Calculated properties

Within r2SCAN+rVV10, Pb₂Sn₆Se₇S [Cm] (biaxial ε∥ = +2%, (010) plane) is found to have a hole conductivity effective mass (directional harmonic mean) of 0.236 m₀, an E_strain of 2.610 meV atom⁻¹ and an average in-plane stress (tensile positive) of 0.739 GPa.

Cs₃SbF₆ [R3] (at the lattice parameters of Rb₃SbF₆) was studied in DFT (r2SCAN), where its hole conductivity effective mass (directional harmonic mean) equals 3.897 m₀.

Within DFT (r2SCAN), CoAlGe [P42/mmc] is found to have a near-Fermi-level density of states (DOS, window half-width ≈ 0.4 eV) of 0.616 states/eV per atom and a ΔE relative to the P4/nmm configuration of -43.69 meV atom⁻¹.

4H-SiC [P63mc] was studied in r2SCANh, where its calculated band-gap energy equals 3.21 eV. In experiments on it, the band gap is 3.26 eV (4H, 300 K).